Computed values

At the harmonic transition-state theory on r2SCAN+rVV10//rev-vdW-DF2 level, the reaction Ru(cyclo[C(C(CH3)2)CHCHC(CH3)CHCH])(tmm)* → Ru(tmm)* + cyclo[C(C(CH3)2)CHCHC(CH3)CHCH]* on Ru(0001) (tmm: trimethylenemethane) (remark: the same calculation in rev-vdW-DF2 missed its lab check on barriers) shows a log10 of the forward rate constant in s⁻¹ (200 °C) of 3.7, a log10 of the forward rate constant in s⁻¹ (300 °C) of 5.1, a log10 of the forward rate constant in s⁻¹ (400 °C) of 6.2 and a log10 of the backward rate constant in s⁻¹ (300 °C, per site at unit coverages) of -0.4.
At the harmonic transition-state theory on r2SCAN+rVV10//rev-vdW-DF2 level, the reaction NH3* → NH2* + H* on Mo(110) precovered with 1.8 CH2CHCH2 per nm² (1.12 nm² cell) (remark: the same calculation in rev-vdW-DF2 missed its lab check on clean surfaces' barriers) shows a log10 of the forward rate constant in s⁻¹ (200 °C) of 7.0, a log10 of the forward rate constant in s⁻¹ (300 °C) of 7.9, a log10 of the forward rate constant in s⁻¹ (400 °C) of 8.6 and a log10 of the backward rate constant in s⁻¹ (300 °C, per site at unit coverages) of -1.9.